1. Ba2MoO6Pb (C2/m): HSE06 hybrid DFT calculated direct band gap 2.322 eV